Si(100)-p(2×2) (clean, buckled dimers), surface Si atom (bonded to 3 Si, and to C of the adsorbate; 0.4 Å below the adsorbate-free surface's top heavy atom; one of 2 alike) beside intact adsorbed MgCp2, coverage 0.85 per nm² | r2SCAN ΔSCF on r2SCAN+rVV10 geometries (remark: its lab check passed, but had no case like this; partly dissociated, with a bond stretched by over 18%) | Si 2p3/2 BE (vs. E_vac of the adsorbate-free surface, one-point calibration to experiment) 104.62 eV | Si 2p3/2 BE shift from the substrate signal 0.37 eV | Si 2p3/2 initial-state shift vs. the substrate line 0.35 eV | Si 2p3/2 final-state shift vs. the substrate line 0.02 eV
α-cristobalite SiO2(101) with 4.9 single silanols per nm², Si atom (in Cl2HOSi; bonded to O and 2 Cl, and to O of the surface) of the adsorbed product of the step O-SiCl3* + H2O → O-SiCl2(OH)* + HCl (earlier: SiCl4 binds at O-H and loses Cl as HCl), coverage 0.61 per nm² | PBEsol ΔSCF on r2SCAN+rVV10 geometries (remark: its lab check passed, but had no case like this; the product may have lower forms) | Si 2p3/2 BE (vs. E_vac of the adsorbate-free surface, one-point calibration to experiment) 108.85 eV | Si 2p3/2 BE shift from the substrate signal 0.45 eV